According to r²SCAN, an In atom (with a share of the trapped electrons; neighbours O at 2.16, 2.17, 2.24, 2.26 and 2.57 Å; nearest metal In at 2.80 Å; 1.91 Å from the defect) at an O vacancy with one H 2.3 Å away (charge -1; as H on metal; the missing O was bonded to 3 In and 1 Ga; the metals nearest to the vacant site are In at 1.9 Å, In at 1.9 Å, Ga at 2.1 Å, In at 2.6 Å and Ga at 3.6 Å) in InGaZnO4 with an amorphous structure (remark: a learned potential made the glass; it may ionize in a larger cell; metals trap two of the electrons, and in HSE06 such forms are almost never as stable as charge +1) has a s-electron gain inside the atomic sphere vs. the same atom with no defect of 0.14. At the r²SCAN level, an In atom (with a share of the trapped electrons; neighbours O at 2.20, 2.26, 2.35, 2.48 and 2.64 Å; nearest metal In at 3.08 Å; 2.53 Å from the defect) at interstitial H (charge -1; as a hydroxyl; nearest metals Ga at 2.3 Å, Ga at 2.5 Å, In at 2.5 Å, Ga at 2.9 Å and In at 3.0 Å) in amorphous In-Ga oxide (In:Ga = 1:2) (remark: a learned potential made the glass; metals trap two of the electrons, and in HSE06 such forms are almost never as stable as charge +1; includes a lasting rearrangement of the glass) shows a s-electron gain inside the atomic sphere vs. the same atom with no defect of 0.24. At the r²SCAN level, a Zn atom (with a share of the trapped electrons; neighbours O at 1.91 and 1.99 Å; nearest metal Zn at 2.43 Å; 1.3 Å from the defect) at an O vacancy (charge 0; the missing O was bonded to 1 In and 3 Zn; nearest metals Zn at 1.3 Å, Zn at 1.5 Å, Zn at 2.1 Å, In at 2.6 Å and In at 3.4 Å) in amorphous InZnO_x (In/Zn = 1/5) (remark: a learned potential made the glass; includes a lasting rearrangement of the glass) shows a s-electron gain inside the atomic sphere vs. the same atom with no defect of 0.15.